Relaxed structures from a DFT study of these cases:
- solid Os(C11H17)(C7H5F6) (C11H17 has SMILES CCc1c(C)c(C)[c-](C)c1C, C7H5F6 has SMILES C=C(C=C([CH2-])C(F)(F)F)C(F)(F)F); molecular crystal, hypothetical packing copied from the Ru analogue
- gaseous Os(C11H17)(C7H5F6) (C11H17 has SMILES CCc1c(C)c(C)[c-](C)c1C, C7H5F6 has SMILES C=C(C=C([CH2-])C(F)(F)F)C(F)(F)F); hypothetical packing copied from the Ru analogue

They can include metastable forms, forms that only their symmetry keeps from distorting, and reference structures, such as a clean host or a free molecule. Many lattices were held, and may come from another functional.

The crystal (Os(C11H17)(C7H5F6)), relaxed in rev-vdW-DF2 with the lattice free:
{"group": "P2_1", "cell": {"a": 8.592, "b": 13.416, "c": 8.656, "beta": 119.7}, "sites": [["C", "2a", 0.0282, 0.6136, 0.1704], ["C", "2a", 0.0578, 0.3241, 0.2892], ["C", "2a", 0.1994, 0.9961, 0.497], ["C", "2a", 0.2099, 0.6233, 0.333], ["C", "2a", 0.2152, 0.6323, 0.5005], ["C", "2a", 0.2508, 0.3504, 0.4054], ["C", "2a", 0.2716, 0.3245, 0.7141], ["C", "2a", 0.2725, 0.8914, 0.5016], ["C", "2a", 0.3166, 0.8732, 0.157], ["C", "2a", 0.3377, 0.373, 0.1564], ["C", "2a", 0.347, 0.3505, 0.5964], ["C", "2a", 0.3594, 0.614, 0.8308], ["C", "2a", 0.3708, 0.6177, 0.3189], ["C", "2a", 0.376, 0.3728, 0.3447], ["C", "2a", 0.3777, 0.6235, 0.6676], ["C", "2a", 0.4473, 0.8853, 0.5006], ["C", "2a", 0.4478, 0.1178, 0.3193], ["C", "2a", 0.4677, 0.873, 0.3447], ["F", "2a", 0.0309, 0.56, 0.0373], ["F", "2a", 0.0388, 0.2064, 0.9013], ["F", "2a", 0.0986, 0.0706, 0.7992], ["F", "2a", 0.2026, 0.5709, 0.8014], ["F", "2a", 0.364, 0.7069, 0.9022], ["F", "2a", 0.4954, 0.5606, 0.9637], ["H", "2a", 0.0005, 0.3616, 0.1597], ["H", "2a", 0.0232, 0.8446, 0.6492], ["H", "2a", 0.0428, 0.2429, 0.2633], ["H", "2a", 0.0718, 0.9917, 0.4979], ["H", "2a", 0.0882, 0.6292, 0.5009], ["H", "2a", 0.1296, 0.3455, 0.6543], ["H", "2a", 0.1717, 0.8481, 0.3867], ["H", "2a", 0.1755, 0.0366, 0.3765], ["H", "2a", 0.2009, 0.3986, 0.0635], ["H", "2a", 0.2067, 0.9214, 0.1428], ["H", "2a", 0.2627, 0.7971, 0.1165], ["H", "2a", 0.2816, 0.2432, 0.7394], ["H", "2a", 0.2898, 0.8517, 0.621], ["H", "2a", 0.2947, 0.04, 0.6132], ["H", "2a", 0.3398, 0.0928, 0.1899], ["H", "2a", 0.3456, 0.3616, 0.8438], ["H", "2a", 0.349, 0.5926, 0.1893], ["H", "2a", 0.3521, 0.2971, 0.116], ["H", "2a", 0.3591, 0.8996, 0.0633], ["H", "2a", 0.4058, 0.1768, 0.3777], ["H", "2a", 0.4317, 0.4219, 0.1407], ["H", "2a", 0.471, 0.6768, 0.3768], ["Os", "2a", 0.3806, 0.5041, 0.5002]]}

A free molecule (18 C, 6 F, 22 H and 1 Os atoms), relaxed in rev-vdW-DF2:
47
pbc="F F F"
H 2.943 -3.561 0.399
H 1.34 -3.018 0.972
H 2.704 -1.89 0.984
H -2.691 1.468 -1.657
H -3.137 -0.246 -1.535
H -2.561 0.412 -3.084
H -0.921 2.932 -1.642
H 0.845 3.048 -1.501
H 0.106 2.619 -3.061
H -1.272 -2.926 -2.338
H -2.341 -2.318 -1.051
H -0.865 -3.214 -0.631
H 3.136 0.721 -2.3
H 2.726 1.873 -1.008
H 3.325 0.252 -0.595
H 2.811 -2.002 -1.542
H 1.455 -3.123 -1.553
H 2.357 0.809 1.733
H 1.361 -0.214 2.863
H -1.254 -2.178 1.702
H -0.074 -1.401 2.851
H -1.741 2.085 1.903
F -0.199 3.718 1.133
F 1.906 3.101 1.061
F 0.969 3.584 2.985
F -3.626 0.883 1.104
F -3.414 -1.3 1.016
F -3.732 -0.305 2.945
C 2.241 -2.713 0.42
C -2.423 0.455 -1.989
C 0.028 2.482 -1.968
C -1.29 -2.478 -1.329
C 2.689 0.814 -1.295
C 0.748 2.967 1.778
C -3.073 -0.193 1.746
C 1.885 -2.268 -1.002
C 1.353 0.486 2.025
C -0.751 -1.255 2.007
C -1.052 1.251 2.044
C 0.351 1.53 1.982
C -1.588 -0.074 1.966
C -1.012 0.113 -1.632
C 0.095 1.029 -1.622
C -0.51 -1.201 -1.314
C 1.289 0.287 -1.298
C 0.926 -1.108 -1.114
Os -0.059 0.067 0.439

A free molecule (18 C, 6 F, 22 H and 1 Os atoms), relaxed in rev-vdW-DF2:
47
pbc="F F F"
H -2.925 0.064 -4.191
H -3.421 0.765 -2.63
H -3.229 -0.994 -2.792
H -0.628 -1.501 2.985
H -0.57 -2.838 1.819
H -2.14 -2.201 2.36
H -0.876 0.771 3.193
H -1.128 2.276 2.287
H -2.515 1.232 2.675
H -2.037 -3.024 -1.161
H -0.46 -3.332 -0.397
H -0.535 -2.624 -2.024
H -2.659 2.676 -0.639
H -1.17 3.172 0.199
H -1.124 2.768 -1.53
H -0.74 -0.678 -3.185
H -0.93 1.064 -3.026
H 1.415 2.618 -1.059
H 2.635 1.376 -1.591
H 1.922 -2.02 -1.484
H 2.837 -0.471 -1.76
H 2.693 0.095 2.175
F 1.734 2.164 2.821
F 1.124 3.501 1.189
F 3.248 3.275 1.686
F 2.213 -2.213 2.42
F 1.871 -3.335 0.563
F 3.907 -2.752 1.133
C -2.812 -0.023 -3.1
C -1.107 -1.919 2.088
C -1.451 1.23 2.377
C -1.013 -2.63 -1.034
C -1.573 2.494 -0.565
C 2.069 2.583 1.559
C 2.604 -2.317 1.11
C -1.339 0.1 -2.683
C 1.903 1.664 -0.835
C 2.198 -1.04 -1.082
C 2.576 0.181 1.094
C 2.212 1.461 0.565
C 2.484 -1.031 0.337
C -1.12 -0.936 0.961
C -1.275 0.486 1.092
C -1.055 -1.256 -0.443
C -1.308 1.059 -0.231
C -1.169 -0.018 -1.198
Os 0.662 0.076 -0.044

A free molecule (18 C, 6 F, 22 H and 1 Os atoms), relaxed in rev-vdW-DF2:
47
pbc="F F F"
H -3.102 3.022 -2.705
H -1.363 3.361 -2.527
H -2.434 3.452 -1.111
H 1.902 0.683 2.686
H 0.205 0.798 3.196
H 1.121 2.278 2.82
H 3.307 0.673 0.862
H 3.344 0.694 -0.911
H 3.224 2.222 -0.009
H -2.197 2.564 1.604
H -1.963 1.012 2.44
H -2.962 1.086 0.976
H 1.311 2.229 -2.95
H 2.005 0.604 -2.77
H 0.339 0.793 -3.357
H -2.87 0.958 -1.291
H -1.803 0.865 -2.69
H 1.761 -1.894 -2.003
H 0.24 -2.883 -1.853
H -2.636 -1.587 -0.43
H -1.497 -2.754 -1.238
H 0.683 -2.625 2.096
F 2.972 -1.861 1.664
F 3.579 -1.887 -0.448
F 3.169 -3.769 0.603
F -1.266 -1.569 3.168
F -3.066 -1.474 1.913
F -2.274 -3.417 2.557
C -2.235 2.896 -2.04
C 0.96 1.226 2.523
C 2.894 1.167 -0.028
C -2.052 1.48 1.45
C 1.083 1.19 -2.653
C 2.741 -2.472 0.456
C -1.91 -2.168 2.113
C -1.975 1.41 -1.748
C 0.934 -2.202 -1.357
C -1.632 -2.021 -0.441
C 0.323 -2.549 1.067
C 1.299 -2.434 0.022
C -1.07 -2.274 0.867
C 0.525 1.139 1.093
C 1.401 1.101 -0.058
C -0.838 1.238 0.61
C 0.579 1.149 -1.245
C -0.798 1.23 -0.838
Os 0.042 -0.681 -0.082
